| formula | case | functional | remark | result |
|---|---|---|---|---|
| breakup of surface-bound SiBr₂I into an adsorbed SiBrI fragment and one bromine adatom on the scandium/silicon-terminated (010) face of ScSi (c the shortest axis, b the longest) | - | harmonic transition-state theory on r2SCAN+rVV10//rev-vdW-DF2 | the same calculation in rev-vdW-DF2 missed its lab check on barriers; further bonds break past the saddle | log10(k_f/s⁻¹) at 200 °C 11.9; log10(k_f/s⁻¹) at 300 °C 12.0; log10(k_f/s⁻¹) at 400 °C 12.1; base-10 logarithm of the per-site reverse rate constant in s⁻¹ at 300 °C and unit coverages 1.9 |
| surface reaction Ir(CH₂CHCH₂)₃* + H* ⟶ Ir(CH₂CHCH₂)₂* + CH₃CHCH₂* on the Ir(100) slab | - | harmonic transition-state theory on optB88-vdW//rev-vdW-DF2 | the same calculation in rev-vdW-DF2 missed its lab check on barriers; only an estimate, as no saddle converged | common logarithm of the rate constant of the forward reaction in s⁻¹ per site, at 200 °C and unit coverages 9.6; common logarithm of the rate constant of the forward reaction in s⁻¹ per site, at 300 °C and unit coverages 10.1; common logarithm of the rate constant of the forward reaction in s⁻¹ per site, at 400 °C and unit coverages 10.5; base-10 logarithm of the per-site reverse rate constant in s⁻¹ at 300 °C and unit coverages -20.8 |
| SiCl₂(CH₃)₂* dissociation into SiCl₂CH₃* and CH₃* on Ni(111) | - | harmonic transition-state theory on optB88-vdW//rev-vdW-DF2 | the same calculation in rev-vdW-DF2 missed its lab check on barriers; only an estimate, as no saddle converged; further bonds break past the saddle | log10(k_f/s⁻¹) at 200 °C 4.4; log10(k_f/s⁻¹) at 300 °C 5.6; log10(k_f/s⁻¹) at 400 °C 6.5; base-10 logarithm of the per-site reverse rate constant in s⁻¹ at 300 °C and unit coverages 1.9; log₁₀ of the surface reaction probability per collision from the gas phase at 300 °C -5.1 |
| the reaction Al(CH3CH(CH2)CH3)Cl2* → Al(CH3CH(CH2)CH3)Cl* + Cl* on Al-terminated Ni2Al3(10-11) | - | harmonic transition-state theory on r2SCAN+rVV10//rev-vdW-DF2 | the same calculation in rev-vdW-DF2 missed its lab check on barriers | log10(k_f/s⁻¹) at 200 °C 8.2; log10(k_f/s⁻¹) at 300 °C 9.1; log10(k_f/s⁻¹) at 400 °C 9.7; base-10 logarithm of the per-site reverse rate constant in s⁻¹ at 300 °C and unit coverages 9.5; log₁₀ of the surface reaction probability per collision from the gas phase at 300 °C 0.0 |
| the reaction Ni(acac)* + H* → Ni* + Hacac* on Ni/Si-terminated NiSi(010) (axes b < a < c) | Hacac: acetylacetone (enol), acac: acetylacetonate | harmonic transition-state theory on RPBE//rev-vdW-DF2 | the saddle is only one stage's, and another may be higher; DFT didn't follow the whole path | common logarithm of the rate constant of the forward reaction in s⁻¹ per site, at 200 °C and unit coverages 5.3; common logarithm of the rate constant of the forward reaction in s⁻¹ per site, at 300 °C and unit coverages 7.0; common logarithm of the rate constant of the forward reaction in s⁻¹ per site, at 400 °C and unit coverages 8.2; base-10 logarithm of the per-site reverse rate constant in s⁻¹ at 300 °C and unit coverages 5.0 |
| reaction HCl* → Cl* + H* on Si-terminated Mo₃Si(110) precovered with 11.8 O per nm² | in-plane cell area 1.35 nm² | harmonic transition-state theory on optB88-vdW//rev-vdW-DF2 | the same calculation in rev-vdW-DF2 missed its lab check on clean surfaces' barriers; the surface itself rearranges; an adsorbed state may be short-lived; the layer has a lower arrangement that the search missed | log10(k_f/s⁻¹) at 200 °C 5.1; log10(k_f/s⁻¹) at 300 °C 6.5; log10(k_f/s⁻¹) at 400 °C 7.4 |
| reaction Co(Me-amd)2* → Co(Me-amd)* + Me-amd* on Si-terminated CoSi2(111) precovered with 8.1 H per nm² | 1.49 nm² cell, Me-amd: N,N'-dimethylacetamidinate | harmonic transition-state theory on r2SCAN+rVV10//rev-vdW-DF2 | the same calculation in rev-vdW-DF2 missed its lab check on clean surfaces' barriers; it may split as it lands; the layer has a lower arrangement that the search missed; the saddle has no imaginary mode on a rigid slab; may be too fast, as any rise to the separated fragments isn't counted; may be bound too weakly, as this method favours another spin | log10(k_f/s⁻¹) at 200 °C 7.2; log10(k_f/s⁻¹) at 300 °C 8.0; log10(k_f/s⁻¹) at 400 °C 8.6 |
| *CH₂NH₂ → *CHNH₂ + *H on Mo₅Si₃(110) (Si-terminated) | - | harmonic transition-state theory on rev-vdW-DF2 | this method missed its lab check on barriers | log10(k_f/s⁻¹) at 200 °C 4.5; log10(k_f/s⁻¹) at 300 °C 5.8; log10(k_f/s⁻¹) at 400 °C 6.8; base-10 logarithm of the per-site reverse rate constant in s⁻¹ at 300 °C and unit coverages 5.3 |
| reaction Zr(CH3CH(CH2)CH3)Cp2Cl* → ZrCp2Cl* + CH3CH(CH2)CH3* on Al-terminated D023-ZrAl3(110) | - | harmonic transition-state theory on r2SCAN+rVV10//rev-vdW-DF2 | the same calculation in rev-vdW-DF2 missed its lab check on barriers; the saddle is mainly another motion than the bond's breaking | log10(k_f/s⁻¹) at 200 °C 6.2; log10(k_f/s⁻¹) at 300 °C 7.2; log10(k_f/s⁻¹) at 400 °C 8.0; base-10 logarithm of the per-site reverse rate constant in s⁻¹ at 300 °C and unit coverages 0.5 |
| the reaction NH3* + Cl* → NH2* + HCl* on Ru(0001) precovered with 5.9 Cl per nm² | 1.02 nm² cell | harmonic transition-state theory on rev-vdW-DF2 | this method missed its lab check on clean surfaces' barriers | common logarithm of the rate constant of the forward reaction in s⁻¹ per site, at 200 °C and unit coverages -7.2; common logarithm of the rate constant of the forward reaction in s⁻¹ per site, at 300 °C and unit coverages -3.8; common logarithm of the rate constant of the forward reaction in s⁻¹ per site, at 400 °C and unit coverages -1.4; base-10 logarithm of the per-site reverse rate constant in s⁻¹ at 300 °C and unit coverages 8.3 |
| reaction Rh(MeCp)(chd)* → Rh(chd)* + (MeCp)* on Rh(211) precovered with 7.9 O per nm² | 1.78 nm² cell, chd: 1,3-cyclohexadiene | harmonic transition-state theory on rev-vdW-DF2 | this method missed its lab check on clean surfaces' barriers; the layer rearranges into a higher form than its reference, and a lower one may exist; an adsorbate's ring lies on the surface, and has nearly left its metal; may be too fast, as any rise to the separated fragments isn't counted | log10(k_f/s⁻¹) at 200 °C 10.4; log10(k_f/s⁻¹) at 300 °C 10.9; log10(k_f/s⁻¹) at 400 °C 11.3 |
| CCOH(ads) → CCO(ads) + H(ads) on RuAl(110) with mixed Al/Ru termination | - | harmonic transition-state theory on RPBE//rev-vdW-DF2 | - | log10(k_f/s⁻¹) at 200 °C 3.5; log10(k_f/s⁻¹) at 300 °C 5.1; log10(k_f/s⁻¹) at 400 °C 6.2; base-10 logarithm of the per-site reverse rate constant in s⁻¹ at 300 °C and unit coverages -3.1 |
| MoO₂Br₂* dissociation to MoO₂Br* + Br* on H/Mo(321) with 10.8 H atoms/nm² | in-plane cell area 1.11 nm² | harmonic transition-state theory on optB88-vdW//rev-vdW-DF2 | the same calculation in rev-vdW-DF2 missed its lab check on clean surfaces' barriers; it may split as it lands; a ligand has nearly left the adsorbed molecule; the layer rearranges into a higher form than its reference, and a lower one may exist; may be too fast, as any rise to the separated fragments isn't counted | log10(k_f/s⁻¹) at 200 °C 10.4; log10(k_f/s⁻¹) at 300 °C 10.7; log10(k_f/s⁻¹) at 400 °C 10.9 |
| reaction HfH(cyclo[CCHCHCHCH])Cp(NH)* → HfHCp(NH)* + cyclo[CCHCHCHCH]* on Hf/N-terminated HfN(100) | - | harmonic transition-state theory on optB88-vdW//rev-vdW-DF2 | the same calculation in rev-vdW-DF2 missed its lab check on barriers; only an estimate, as no saddle converged | log10(k_f/s⁻¹) at 200 °C -2.4; log10(k_f/s⁻¹) at 300 °C 0.2; log10(k_f/s⁻¹) at 400 °C 2.1; base-10 logarithm of the per-site reverse rate constant in s⁻¹ at 300 °C and unit coverages 5.5 |
| the reaction AlH2(CH3)* → AlH2* + CH3* on Al-terminated NiAl(100) | - | harmonic transition-state theory on RPBE//rev-vdW-DF2 | no saddle was found on the path | log10(k_f/s⁻¹) at 200 °C 4.5; log10(k_f/s⁻¹) at 300 °C 6.0; log10(k_f/s⁻¹) at 400 °C 7.0; base-10 logarithm of the per-site reverse rate constant in s⁻¹ at 300 °C and unit coverages 5.4; log₁₀ of the surface reaction probability per collision from the gas phase at 300 °C 0.0 |
| the reaction SiCH3* + H* → CH4* + Si* on Pt(111) | - | harmonic transition-state theory on optB88-vdW//rev-vdW-DF2 | the same calculation in rev-vdW-DF2 missed its lab check on barriers | common logarithm of the rate constant of the forward reaction in s⁻¹ per site, at 200 °C and unit coverages -10.2; common logarithm of the rate constant of the forward reaction in s⁻¹ per site, at 300 °C and unit coverages -6.1; common logarithm of the rate constant of the forward reaction in s⁻¹ per site, at 400 °C and unit coverages -3.3; base-10 logarithm of the per-site reverse rate constant in s⁻¹ at 300 °C and unit coverages -1.5 |
| TiF₂* dissociation into TiF* and F* on Al-terminated Al₃Ti(110) with 10.7 preadsorbed C atoms per nm² | in-plane cell area 1.4 nm² | harmonic transition-state theory on r2SCAN+rVV10//rev-vdW-DF2 | the same calculation in rev-vdW-DF2 missed its lab check on clean surfaces' barriers; the surface itself rearranges; the layer rearranges into a lower form than its reference; an adsorbed state may be short-lived; the layer has a lower arrangement that the search missed; the saddle has no imaginary mode on a rigid slab; counts from the reactant's rearranged layer; the top may be too high, as its layer is in a higher form than the reactant's; may include a further rebuilding of the surface; the saddle is mainly another motion than the bond's breaking | log10(k_f/s⁻¹) at 200 °C 4.8; log10(k_f/s⁻¹) at 300 °C 6.3; log10(k_f/s⁻¹) at 400 °C 7.3 |
| MoBr₂* → MoBr* + Br* on the Si-terminated (101̄1) surface of hexagonal MoSi₂ | - | harmonic transition-state theory on RPBE//rev-vdW-DF2 | - | log10(k_f/s⁻¹) at 200 °C 9.2; log10(k_f/s⁻¹) at 300 °C 9.8; log10(k_f/s⁻¹) at 400 °C 10.2 |
| dissociation of Mo(PF₃)₅* into Mo(PF₃)₄* and PF₃* on Mo/N-terminated β-Mo₂N(001) | - | harmonic transition-state theory on optB88-vdW//rev-vdW-DF2 | the same calculation in rev-vdW-DF2 missed its lab check on barriers; the path may rise further; a lower path, on which other bonds change too, may exist; only an estimate, as no saddle converged | log10(k_f/s⁻¹) at 200 °C 5.9; log10(k_f/s⁻¹) at 300 °C 7.0; log10(k_f/s⁻¹) at 400 °C 7.8; base-10 logarithm of the per-site reverse rate constant in s⁻¹ at 300 °C and unit coverages -5.0 |
| reaction NiCp(NO)* → Ni(cyclo[CCHCHCHCH])(NO)* + H* on Ni-terminated δ-Ni2Si(100) (axes b < a < c) precovered with 13.4 Si per nm² | in-plane cell area 1.05 nm² | harmonic transition-state theory on RPBE//rev-vdW-DF2 | an adsorbed state may be short-lived; the surface itself rearranges; may be too fast, as any rise to the separated fragments isn't counted | log10(k_f/s⁻¹) at 200 °C -5.8; log10(k_f/s⁻¹) at 300 °C -2.6; log10(k_f/s⁻¹) at 400 °C -0.4 |
| Ti(CH₃)Cl₃(ads) → Ti(CH₃)Cl₂(ads) + Cl(ads) on TiSi₂(111) (C54 phase, Si termination, Si precoverage 8.8 nm⁻²) | in-plane cell area 1.36 nm² | harmonic transition-state theory on optB88-vdW//rev-vdW-DF2 | the same calculation in rev-vdW-DF2 missed its lab check on clean surfaces' barriers; may be too fast, as any rise to the separated fragments isn't counted | log10(k_f/s⁻¹) at 200 °C 8.0; log10(k_f/s⁻¹) at 300 °C 8.8; log10(k_f/s⁻¹) at 400 °C 9.4; log₁₀ of the surface reaction probability per collision from the gas phase at 300 °C -2.9 |
| reaction Si₃H₈* → SiH₃SiH₂SiH₂* + H* on Si-terminated tetragonal WSi₂(112) precovered with 4.0 N(CH₃)₂ per nm² | in-plane cell area 1.24 nm² | harmonic transition-state theory on optB88-vdW//rev-vdW-DF2 | the same calculation in rev-vdW-DF2 missed its lab check on clean surfaces' barriers | log10(k_f/s⁻¹) at 200 °C 3.6; log10(k_f/s⁻¹) at 300 °C 5.0; log10(k_f/s⁻¹) at 400 °C 6.0; base-10 logarithm of the per-site reverse rate constant in s⁻¹ at 300 °C and unit coverages 1.3; log10 of the reactive uptake coefficient at 300 °C, excluding site blocking by the layer -6.7 |
| the reaction Sc(Me-amd)Cp2* → Sc(Me-amd)(Cp)* + (Cp)* on Al/Sc-terminated Al3Sc(111) precovered with 2.0 (Cp) per nm² | 2.03 nm² cell, Me-amd: N,N'-dimethylacetamidinate | harmonic transition-state theory on RPBE//rev-vdW-DF2 | the path may rise further; only an estimate, as no saddle converged; may be too fast, as any rise to the separated fragments isn't counted; the reactant is unbound in this method, so this means little | log10(k_f/s⁻¹) at 200 °C -1.9; log10(k_f/s⁻¹) at 300 °C 0.5; log10(k_f/s⁻¹) at 400 °C 2.1 |
| reaction Al(iPr-amd)(C2H5)2* → Al(C2H5)2* + iPr-amd* on Al/Cu-terminated η2-CuAl(001) (axes b < c < a) | iPr-amd: N,N'-diisopropylacetamidinate | harmonic transition-state theory on RPBE//rev-vdW-DF2 | the reactant is unbound in this method, so this means little | log10(k_f/s⁻¹) at 200 °C 13.0; log10(k_f/s⁻¹) at 300 °C 13.1; log10(k_f/s⁻¹) at 400 °C 13.1 |
| dissociation of adsorbed CH₃NH into adsorbed CH₃ and NH on the (101) surface of θ-CuAl₂, Al/Cu-terminated | - | harmonic transition-state theory on rev-vdW-DF2 | this method missed its lab check on barriers | log10(k_f/s⁻¹) at 200 °C -6.6; log10(k_f/s⁻¹) at 300 °C -3.0; log10(k_f/s⁻¹) at 400 °C -0.4; base-10 logarithm of the per-site reverse rate constant in s⁻¹ at 300 °C and unit coverages -7.7 |
| the reaction TiCp2* → Ti(cyclo[CCHCHCHCH])(Cp)* + H* on Si/Ti-terminated Ti5Si3(0001) | - | harmonic transition-state theory on rev-vdW-DF2 | this method missed its lab check on barriers; the program warned about an electronic state | log10(k_f/s⁻¹) at 200 °C 4.8; log10(k_f/s⁻¹) at 300 °C 6.2; log10(k_f/s⁻¹) at 400 °C 7.1 |
| AlH(CH₃)₂* → AlH(CH₃)* + CH₃* on the (110) face of CoAl, Al/Co-terminated, with 3.3 CH₂CHCH₂ nm⁻² preadsorbed | in-plane cell area 0.91 nm² | harmonic transition-state theory on rev-vdW-DF2 | this method missed its lab check on clean surfaces' barriers; the saddle has no imaginary mode on a rigid slab; the barrier may be too low, as DFT didn't follow the whole path | log10(k_f/s⁻¹) at 200 °C 0.7; log10(k_f/s⁻¹) at 300 °C 2.7; log10(k_f/s⁻¹) at 400 °C 4.2; base-10 logarithm of the per-site reverse rate constant in s⁻¹ at 300 °C and unit coverages -4.2; log10 of the reactive uptake coefficient at 300 °C, excluding site blocking by the layer 0.0 |
| elementary step Co(CH₂CHCH₂)(CO)₃* → Co(CH₂CHCH₂)(CO)₂* + CO* over the Co/Si termination of CoSi(100) after deposition of 20.5 Co atoms per nm² | in-plane cell area 1.56 nm² | harmonic transition-state theory on RPBE//rev-vdW-DF2 | may include the slab's own magnetism; an adsorbed state may be short-lived; it may split as it lands; the barrier may be far too high, as the top wasn't joined to the reactant; no saddle, as the path falls straight to the products; may be too fast, as any rise to the separated fragments isn't counted | log10(k_f/s⁻¹) at 200 °C 11.1; log10(k_f/s⁻¹) at 300 °C 11.5; log10(k_f/s⁻¹) at 400 °C 11.8 |
| the reaction Al(C2H5)3* → Al(C2H5)2* + C2H5* on Al-terminated γ-TiAl(110) precovered with 17.5 Al per nm² | 1.37 nm² cell | harmonic transition-state theory on rev-vdW-DF2 | this method missed its lab check on clean surfaces' barriers; no saddle was found on the path; may be too fast, as any rise to the separated fragments isn't counted | log10(k_f/s⁻¹) at 200 °C 11.9; log10(k_f/s⁻¹) at 300 °C 12.1; log10(k_f/s⁻¹) at 400 °C 12.3; log₁₀ of the surface reaction probability per collision from the gas phase at 300 °C 0.0 |
| O-transfer step from adsorbed PFO to the Co(0001) surface, PFO* → PF* + O* | - | harmonic transition-state theory on r2SCAN+rVV10//rev-vdW-DF2 | the same calculation in rev-vdW-DF2 missed its lab check on barriers | log10(k_f/s⁻¹) at 200 °C 4.5; log10(k_f/s⁻¹) at 300 °C 5.9; log10(k_f/s⁻¹) at 400 °C 6.9; base-10 logarithm of the per-site reverse rate constant in s⁻¹ at 300 °C and unit coverages 5.7 |
| reaction SiH4* + F* → SiH3* + HF* on Si-terminated PtSi(011) (axes b < a < c) precovered with 5.1 F per nm² | in-plane cell area 1.58 nm² | harmonic transition-state theory on r2SCAN+rVV10//rev-vdW-DF2 | the same calculation in rev-vdW-DF2 missed its lab check on clean surfaces' barriers; it may split as it lands; the surface itself rearranges; the barrier may be too high, as the path starts above the reactants' lowest state | common logarithm of the rate constant of the forward reaction in s⁻¹ per site, at 200 °C and unit coverages -9.6; common logarithm of the rate constant of the forward reaction in s⁻¹ per site, at 300 °C and unit coverages -5.8; common logarithm of the rate constant of the forward reaction in s⁻¹ per site, at 400 °C and unit coverages -3.2 |